{"compound": "BaCaSb", "space_group": "#139", "method": "r2SCAN", "maximum phonon frequency at Γ (simulation cell) [cm-1]": 215.8}
{"compound": "HfIr2Ga", "space_group": "I4/mmm", "system": "-0.8% biaxial strain in the (001) plane", "method": "r2SCAN", "strain along the (001) plane normal [%]": 0.824}
{"compound": "At2CsFr", "space_group": "#123", "method": "optB86b-vdW", "remark": "doubtful", "harmonic mean of the directional hole effective masses [mₑ]": 0.853}
{"compound": "V6InSb", "space_group": "Pm-3", "method": "PBEsol", "density of states within about 0.2 eV of the Fermi energy [states/eV per atom]": 1.506, "GH [GPa]": 31.77, "isotropic Young's modulus in the Voigt–Reuss–Hill (VRH) scheme [GPa]": 89.95, "C11 [GPa]": 259.7, "C12 [GPa]": 136.3, "C44 [GPa]": 19.68}
{"compound": "N3Sc2Zr", "space_group": "#71", "method": "HSE06", "Debye temperature from elastic constants [K]": 847.4}
{"compound": "AgLiO4Sr2", "space_group": "#123", "system": "uniaxially strained by +3% along [001]", "method": "AM05", "strain-induced change in total energy [meV atom⁻¹]": 6.029, "tension-positive uniaxial stress [GPa]": 4.546}
{"compound": "cubic Laves phase Co2Ti", "system": "biaxial ε∥ = +3%, (110) plane", "method": "HSE12", "density of states within about 0.2 eV of the Fermi energy [states/eV per atom]": 0.660, "strain-induced change in total energy [meV atom⁻¹]": 10.69, "average of the two in-plane principal stresses (tension taken as positive) [GPa]": 8.621}
{"compound": "Y2Se3 (yttrium(III) selenide)", "space_group": "#15", "method": "r2SCAN", "mean atomic volume [Å3/atom]": 29}
{"compound": "CsRbSe4Y2", "space_group": "#187", "method": "r2SCAN", "formation energy per atom [eV atom⁻¹]": -2.0}
{"compound": "CoCuS2", "space_group": "#11", "method": "PBEsol", "formation energy per atom [eV atom⁻¹]": -0.4}
{"compound": "wurtzite cadmium sulfide", "space_group": "#186", "system": "uniaxially strained by +2% along [0001]", "method": "r2SCAN", "strain-induced change in total energy [meV atom⁻¹]": 2.066, "tension-positive uniaxial stress [GPa]": 1.331}
{"compound": "AgAlSc2", "space_group": "#123", "method": "PBEsol", "formation energy per atom [eV atom⁻¹]": -0.4}